compound	system	theory	remark	log10 of the rate of crossing the barrier in s⁻¹ (from the gas at 1 Torr, per free site, 25 °C)	log10 of the rate of crossing the barrier in s⁻¹ (from the gas at 1 Torr, per free site, 250 °C)	log10 of the rate of crossing the barrier in s⁻¹ (from the gas at 1 Torr, per free site, 600 °C)	log10 of the rate constant of crossing the barrier in s⁻¹ (from the adsorbed state, 25 °C)	log10 of the rate constant of crossing the barrier in s⁻¹ (from the adsorbed state, 250 °C)	log10 of the rate constant of crossing the barrier in s⁻¹ (from the adsorbed state, 600 °C)
Si(111) with one H bonded to every outermost Si atom	etch step Cl2(g) → Cl (on a further Si) + Cl (on a further Si), with the surface's Si-Si and Si-Si and Si-H parted (the first reaction of Cl2 near the Si-Si back bond of (*Si)2SiCl2; once the site has reacted with 1 HCl), cell area 1.15 nm²	transition-state theory on HSE06-D3(BJ)//r2SCAN+rVV10	r2SCAN+rVV10 missed its lab check on barriers; another bond may react more easily; its electronic state is in doubt	-8.4	-3.4	-0.5	-2.6	4.0	7.6